Compound & Space group & Theory & Result & measured \\
\hline
K$_2$NbO$_3$(OH) & P1, #1 & DFT-r2SCAN & ΔE$_f$ -2.27 eV/atom & - \\
MgBeSe$_2$ & I-42d, #122 & r2SCAN, with polar phonons by Feynman's polaron & m$_p$* (large electron polaron) 0.437 m_0 & - \\
MoNiP$_2$ & P6$_3$/mmc, #194 & DFT-r2SCAN & signed spin polarisation of the current (majority +, minority −) 0.0 %; smallest unscreened plasma frequency for any polarisation direction 3.34 eV; maximum directional plasma frequency ω$_p$,max 3.51 eV; resistivity × mean free path (ρλ) 20.8 10⁻¹⁶ Ω m²; minimum ρλ over the transport axes 20.1 10⁻¹⁶ Ω m²; (ρλ)_max (worst axis) 21.2 10⁻¹⁶ Ω m² & - \\
VGa4 & Im-3m & DFT-PBEsol & ρ 5.85 g/cm^3; density of states at the Fermi energy 0.68 per eV per atom & - \\
Ti$_3$N$_2$H$_2$ & R-3m, #166 & DFT-r2SCAN & net magnetic moment μ 0.00 μB per atom & - \\
BaNd2S4 & I-42d & DFT-r2SCAN & ρ 5.30 g/cm^3; formation energy ΔE$_{cp}$ relative to the most competing phases 52 meV atom⁻¹ & BaNd2S4 (CaFe2O4 type, Pnma): density = 4.83 g/cm³ (X-ray density) \\
Cs$_2$Te$_2$ & Pbam, #55 & r2SCAN+rVV10 & cell volume per atom 43.8 Å³/atom & - \\
orthorhombic CaGe$_2$O$_5$ & - & DFT-r2SCAN & ΔE$_f$ -2.29 eV/atom & - \\